Simulation summary

## alpha-KrF2
HSE06+D3 results
computed Eg (direct): 5.554 eV

## Pt3Ti2S6Se4 (space group P3m1)
r2SCAN+D3(BJ) results
density of states N(E) averaged over approximately EF ± 0.4 eV: 0.226 states/eV per atom

## MoTi2Ge6 (space group C222), (001) biaxial strain, ε = -0.5%
SevenNet-l3i5 (machine-learned potential) results
mean atomic volume: 16 Å^3/atom

## Ir2Ti (space group Cmcm)
PBEsol results
mean atomic volume: 14 Å^3/atom

## PtTiSi2 (space group Pmmm), -1% uniaxial strain parallel to [010]
PBEsol results
computed bandgap: 0.0 eV

## Y5S6 (space group C2/m)
LDA results
remark: doubtful: it includes the strain energy of another functional's geometry
formation enthalpy: -2.3 eV per atom

## RuHfGe (space group Pnma), (100) biaxial strain, ε = +0.5%
SevenNet-l3i5 (machine-learned potential) results
energy relative to the unstrained structure: 0.436 meV per atom
mean biaxial stress (tension positive): 0.849 GPa

## Sc3SbTe2 (space group C2/m), C2/m-ordered
vdW-DF2 results
remark: doubtful: it includes the strain energy of another functional's geometry
formation enthalpy: -1.0 eV per atom